Calculated properties

TcRu$_{11}$O$_{47}$Br [P1, No. 1] by optB86b-vdW -> magnetization M 0.00 Bohr magnetons per atom
VK$_{3}$Se$_{4}$ [P2$_{1}$2$_{1}$2$_{1}$, No. 19] by r2SCAN+rVV10 -> magnetization M 0.00 Bohr magnetons per atom
Rb2BiNbO6 [P4mm] by r²SCAN -> magnetization M 0.00 Bohr magnetons per atom
lithium iridate [P-1, No. 2] by r²SCAN -> magnetization M 0.00 Bohr magnetons per atom
SnPbHf$_{5}$B$_{8}$ [P3m1, No. 156] by r²SCAN -> magnetization M 0.00 Bohr magnetons per atom
MgRhCuSn [F-43m] by r²SCAN -> magnetization M 0.00 Bohr magnetons per atom
Ta$_{3}$CdBaTl$_{3}$O$_{14}$ [R-3m, No. 166] by r2SCAN+rVV10 -> magnetization M 0.00 Bohr magnetons per atom
RhScSi [Pnma, No. 62] by r²SCAN -> magnetization M 0.00 Bohr magnetons per atom